Calculated properties

LDA predicts that W2MoSe4Te2 (space group P3m1, no. 156) (-0.75% equibiaxial strain in (0001)) has a CBM effective mass of 0.47 m_0.
MACE-MPA-0 (machine-learned potential) gives In4SeS2 (space group R-3m, no. 166) (remark: doubtful: it includes the strain energy of another functional's geometry) a formation energy per atom of -0.36 eV per atom.
PBEsol predicts that MnCoZn2 (space group I4/mmm, no. 139) (external pressure of 3 GPa) has a D(E) averaged from about 0.2 eV below to about 0.2 eV above E_F of 0.556 states/eV per atom, an avg. Fermi velocity v_F of 4.212 10⁵ m/s, a spin polarization near E_F of -37.74 %, a maximum local spin moment of 3.167 μB and an orbital contribution to the magnetic moment of the most magnetic element of 0.015 μB.
PBEsol gives Fe6CoPt2Ni3 (space group P4mm, no. 99) a formation energy per atom of -0.05 eV per atom.
HSE06 gives EuNi4Sb2 (space group R-3m) (remark: doubtful: it includes the strain energy of another functional's geometry) a formation energy per atom of -0.41 eV per atom.
MACE-MPA-0 (machine-learned potential) gives AgAu3Ga4O8 (space group R-3m, no. 166) a bulk elastic modulus of 128 GPa.
Stillinger-Weber (force field) predicts that Cd2Hg2SeTe3 (space group P3m1) has a volume per atom of 32.3 Å³/atom.
r2SCAN gives Zr5Sn2C3 (space group R-3m, no. 166) (constrained to the Zr5Zn2C3 lattice) an average nearest-neighbor distance ⟨d_NN⟩ of 2.431 Å and a Sn-site bond length averaged over the 12 nearest neighbours of 3.186 Å.